{"compound": "cubic potassium hexachlorohafnate(IV)", "method": "r2SCAN+rVV10", "net spin moment [μB/atom]": 0.0}
{"compound": "Na2Ta6B3S6", "space_group": "P-31m", "method": "r²SCAN", "atomic volume [Å³ per atom]": 17}
{"compound": "AlF5RbTl", "space_group": "P-6m2", "method": "r²SCAN", "formation enthalpy [eV atom⁻¹]": -3.2}
{"compound": "BaLaCoO4", "space_group": "C2/m", "method": "r2SCAN+U", "atomic volume [Å³ per atom]": 14}